We ran r2SCAN meta-GGA on Cu2SbBr in R-3m and found that its crystallographic density D_x is 7.009 g/cm^3, its mean NN distance is 2.690 angstrom, its a is 3.602 angstrom, its c is 20.80 angstrom and its mean Cu-site bond distance (CN = 6) is 2.707 angstrom.